Simulation summary

Formula; Symmetry; Case; Theory; Remark; Overall reaction energy per atom removed [eV]
fluorine-terminated m-HfO₂(-111) with a F surface density of 18.3 nm⁻²; -; "reaction Hf* + 4 F* + 4 Zn(C2H5)2(g) → Hf vacancy + Hf(C2H5)4(g) + 4 ZnF(C2H5)(g) at a top Hf atom (originally bonded to 6 F; already out on the surface, 6.3 Å from its lattice site), 1.31 nm² cell of a rebuilt version of the surface"; r2SCAN+rVV10; "this method missed its lab check on which materials etch; the surface has many rebuilt forms, and lower ones may exist; the surface is metastable, as it has a lower form"; 7.47
MgF₂ (110) surface; -; reaction Mg* + 2 F* + 2 H(Me2amd)(g) → Mg vacancy + Mg(Me2amd)2(g) + 2 HF(g) (Me2amd = N,N'-dimethylacetamidinate) at a top Mg atom (originally bonded to 5 F), cell area 1.58 nm²; r2SCAN+rVV10; this method missed its lab check on which materials etch; 6.37
fluorinated bixbyite Y2O3(111), with 3.1 F per nm²; -; reaction Y* + 3 F* + 2 Ga(NMe2)3(g) → Y vacancy + YF(NMe2)2(g) + 2 GaF(NMe2)2(g) at a top Y atom (originally bonded to 3 O and 3 F), 1.94 nm² cell; r2SCAN+rVV10; this method missed its lab check on which materials etch; 10.13
bulk PbF2; Fm-3m; etch reaction PbF2(s) + pyridine(g) → PbF2(py)(g) (py = pyridine); r2SCAN+rVV10; -; 1.58
a-GaF₃; -; reaction Ga* + 3 F* + 3 C2H6(g) → Ga vacancy + Ga(C2H5)3(g) + 3 HF(g) at a top Ga atom (originally bonded to 5 F), cell area 1.39 nm²; HSE06-D3(BJ)//r2SCAN+rVV10; "r2SCAN+rVV10 missed its lab check on which materials etch; one site of one small amorphous model"; 5.67
bulk ZrF4; C2/c; etch reaction ZrF4(s) + 4 iPrOH(g) → Zr(OiPr)4(g) + 4 HF(g); r2SCAN+rVV10; -; 4.43
CoCl₂(10-14) with a single extra CoCl₂ formula unit; -; reaction Co* + 2 Cl* + CH3OH(g) → CoCl(OCH3)(g) + HCl(g) at the added Co atom (originally bonded to 4 Cl), cell area 1.49 nm²; RPBE//r2SCAN+rVV10; "r2SCAN+rVV10 missed its lab check on which materials etch; its electronic state is in doubt"; 0.94
(-111) face of β-ZrF₄; -; reaction Zr* + 4 F* + 3 CH3OH(g) → Zr vacancy + ZrF(OCH3)3(g) + 3 HF(g) at a top Zr atom (originally bonded to 6 F), cell area 1.80 nm²; rev-vdW-DF2//r2SCAN+rVV10; r2SCAN+rVV10 missed its lab check on which materials etch; 3.29
bulk BaF₂ crystal; Fm-3m; etch reaction BaF2(s) + 2 HCl(g) → BaCl2(g) + 2 HF(g); ωB97M-V//r2SCAN+rVV10; only r2SCAN+rVV10 has a lab check's verdict; 3.60
bulk YF3; Pnma; etch reaction YF3(s) + 3 H(Me2amd)(g) → Y(Me2amd)3(g) + 3 HF(g) (Me2amd = N,N'-dimethylacetamidinate); ωB97M-V//r2SCAN+rVV10; only r2SCAN+rVV10 has a lab check's verdict; 5.78
bulk SnF₄ crystal; I4/mmm; etch reaction SnF4(s) + N2H4(g) → SnF4(N2H4)(g); rev-vdW-DF2//r2SCAN+rVV10; only r2SCAN+rVV10 has a lab check's verdict; 0.18
bulk LaCl3; P63/m; etch reaction LaCl3(s) + dmpe(g) → LaCl3(dmpe)(g) (dmpe = 1,2-bis(dimethylphosphino)ethane); ωB97M-V//r2SCAN+rVV10; only r2SCAN+rVV10 has a lab check's verdict; 1.84
CuCl (110) surface; -; reaction Cu* + Cl* + C2H6(g) → Cu vacancy + Cu(C2H5)(g) + HCl(g) at a top Cu atom (originally bonded to 3 Cl), cell area 1.60 nm²; ωB97M-V//r2SCAN+rVV10; "r2SCAN+rVV10 missed its lab check on which materials etch; the whole slab distorted, so it may not be the real surface"; 4.39
bulk NiCl₂ crystal; R-3m; etch reaction NiCl2(s) + Hacnac(g) → NiCl(acnac)(g) + HCl(g) (acnac = 4-iminopent-2-en-2-olate); r2SCAN+rVV10; another spin state is close in energy; 2.20
bulk HfF₄ crystal; C2/c; etch reaction HfF4(s) + NH3(g) → HfF3(NH2)(g) + HF(g); RPBE//r2SCAN+rVV10; only r2SCAN+rVV10 has a lab check's verdict; 1.67
bulk NiF₂ crystal; P42/mnm; etch reaction NiF2(s) + 2 pyridine(g) → NiF2(py)2(g) (py = pyridine); HSE06-D3(BJ)//r2SCAN+rVV10; "only r2SCAN+rVV10 has a lab check's verdict; a structure isn't fully relaxed; another spin state is close in energy"; 0.73